Computed values

[r²SCAN] rhombohedral NaBa3SbO6 (space group R-3c), neutral Na(Sb), 44-atom cell, from the pure elements: formation energy E_f = 8.50 eV